Calculated properties

the reaction HCHO* → CH2* + O* on Rh(111) precovered with 2.5 Me-amd per nm², 1.57 nm² cell, Me-amd: N,N'-dimethylacetamidinate | rev-vdW-DF2 (remark: this method missed its lab check on clean surfaces' barriers; any barrier to entering the layer is left out) | E_TS relative to the gas-phase reactant -0.05 eV